Computed values

[r2SCAN] ordered Mg0.4Zn0.6O in Imm2, orthorhombic: ΔEf = -2.11 eV atom⁻¹
[PBE] FeIr2Sn3 in Cmmm: ΔEf = -0.02 eV atom⁻¹
[PBE] monoclinic zirconium dioxide in P21/c, monoclinic (remark: doubtful: it includes the strain energy of another functional's geometry): ΔEf = -3.37 eV atom⁻¹ [lab value: formation enthalpy = -258.2 kcal/mol (baddeleyite)]
[PET-OMat-S (machine-learned potential)] Hg6SeS2Te3 in P31m, trigonal: ΔEf = -0.13 eV atom⁻¹
[MS2] indium monotelluride in P63/mmc, hexagonal (remark: doubtful: it includes the strain energy of another functional's geometry): ΔEf = -0.26 eV atom⁻¹ [lab value: InTe (I4/mcm): formation enthalpy = -17.2 kcal/mol (298 K)]
[r2SCAN+rVV10] Ba2PbZrO6 in P4/mmm, tetragonal (remark: doubtful: it includes the strain energy of another functional's geometry): ΔEf = -2.89 eV atom⁻¹
[PBE+U] Mn2CrGaO5 in P63/mmc, hexagonal: ΔEf = -1.98 eV atom⁻¹
[MACE-MPA-0 (machine-learned potential)] Mo4GaSe8 in F-43m: ΔEf = -0.60 eV atom⁻¹
[r2SCAN] TaSiC2 in P3m1, trigonal (remark: doubtful: it includes the strain energy of another functional's geometry): ΔEf = -0.11 eV atom⁻¹
[PBE] In6NP3Sb2 in P3m1: ΔEf = 0.02 eV atom⁻¹
[revPBE] Ta4Co7Cu in C2/m: ΔEf = -0.13 eV atom⁻¹
[PBEsol] HfCu in Pm-3m, cubic: ΔEf = -0.10 eV atom⁻¹
[PET-OMAD-S (machine-learned potential)] Ga5BN4Sb2 in P3m1, trigonal: ΔEf = -0.20 eV atom⁻¹
[PBE+D3(BJ)] Cu2CdGeO4 in P-3m1, trigonal: ΔEf = -0.63 eV atom⁻¹
[r2SCAN] SnIn2SiO6 in I4/m (remark: doubtful: it includes the strain energy of another functional's geometry): ΔEf = -1.61 eV atom⁻¹
[PBEsol] ordered Cs0.5Rb0.5AlBr0.5Cl2.5 in Imm2, orthorhombic: ΔEf = -1.53 eV atom⁻¹
[SevenNet-l3i5 (machine-learned potential)] NiMn2Te4 in Fd-3m, cubic: ΔEf = -0.16 eV atom⁻¹
[r2SCAN] Au3Cu3Sn5Bi in P3m1, trigonal: ΔEf = -0.05 eV atom⁻¹
[r2SCAN] ordered Ge0.125Si0.875C in Pm, monoclinic: ΔEf = -0.27 eV atom⁻¹
[LDA] Sn3SSe2 in Immm, orthorhombic (remark: doubtful: it includes the strain energy of another functional's geometry): ΔEf = -0.44 eV atom⁻¹
[PET-OMat-S (machine-learned potential)] ZrMo2N3 in Immm: ΔEf = -0.73 eV atom⁻¹
[LDA] Cd6S3SeTe2 in Pmm2, orthorhombic: ΔEf = -0.52 eV atom⁻¹
[PBE+D3(BJ)] MoReS4 in P-6m2, hexagonal: ΔEf = -0.70 eV atom⁻¹
[MACE-MPA-0 (machine-learned potential)] Co2AuCu3Sn6 in P312, trigonal: ΔEf = -0.04 eV atom⁻¹